First-principles data

PdGaF6 [P-1] / PET-MAD-S 1.6 (machine-learned potential) / E_form -2.1 eV atom⁻¹
BaSr2RuSb2O6 [P3m1], biaxial ε_∥ = +2%, (0001) plane / DFT (r2SCAN) / (0001) out-of-plane strain -0.964 %